First-principles data

With DFT-PBEsol, we obtain for LiHfPtIn (space group F-43m) an atomic volume of 16.6 A^3/atom.
Calculations on CdB2GeO6 (space group R-3) with DFT-PBEsol (remark: doubtful) yield a direction-averaged hole mass mh (harmonic mean) of 1.645 m0.
With DFT (LDA), we obtain for tetragonal zircon BiVO4 an ε∞ (isotropic average) of 5.824, a static refractive index n(0) averaged over directions of 2.413 and an optical birefringence (extraordinary minus ordinary) of 0.362. Experimentally, BiVO4 (phase not stated) has a refractive index of 2.45 (single crystal, at 670 nm, mean refractive index).
Calculations on HfCuGa (space group P-6m2) with SevenNet-l3i5 (machine-learned potential) (remark: without LO-TO splitting) yield a top zone-centre optical mode of 240 cm-1.
Calculations on IrSi2 (space group Pnnm) with MACE-MPA-0 (machine-learned potential) yield a compression modulus of 171 GPa.
Calculations on GaTaO4 (space group F-43m) with HSE06+BSE yield an electron–hole binding energy of the lowest direct excitonic state of 1.717 eV, an energy of the first bright exciton of 4.923 eV and an index of refraction n at a wavelength of 589 nm accounting for electron-hole attraction of 1.636.
With HISS, we obtain for Cs3Bi3Te2SSe3 (space group Cm) (remark: without LO-TO splitting) a top zone-centre optical mode of 255 cm-1.
With r2SCAN+D3(BJ)-ATM, we obtain for CaSnP2O8 (space group C2/m) an atomic volume of 12.5 A^3/atom.